Computed values

Q: What does r2SCAN give for RhAsSe (space group P2₁3) (external pressure of 10 GPa) (remark: without LO-TO splitting)?
A: The highest zone-center phonon is 303 cm⁻¹.

Task: estimate the rVV10 result for LaIn₂SbTe₆ (space group Pm) (remark: without LO-TO splitting).
Answer: highest zone-center phonon 175 cm⁻¹